DFT results

* a-InGaZnO4 at a low density of 5.24 g/cm³, O atom (bonded to 2 In and 1 Ga at 1.82 to 2.14 Å), no defects, quench #4: r2SCAN with semicore states (remark: such values missed their lab check; a learned potential made the glass) ¹⁷O NMR quadrupolar coupling parameter C_Q 4.92 MHz